Within r²SCAN+rVV10, a shorted capacitor of wurtzite Al0.67Sc0.33N (0001) between Pt(111) electrodes (8 cation planes thick, ordered alloy with zigzag chains of the rarer cation, fcc Pt strained to fit the film, abrupt single-domain model, with Al in place of the metal of the electrode's first plane at its top interface, polarized away from the top interface) (remark: not checked against measurements) is found to have an average out-of-plane polar cation–anion displacement in the bulk of 0.50 Å. a (0001) slab of Al0.67Sc0.33N in the wurtzite structure between the IrO2 faces of shorted SrIrO3(001) electrodes (8 cation planes thick, ordered alloy with zigzag chains of the rarer cation, cubic perovskite SrIrO3 strained to fit the film, single domain, polarity named as it started) was studied in r²SCAN+rVV10 (remark: not checked against measurements), where its average out-of-plane polar cation–anion displacement in the bulk equals 0.50 Å.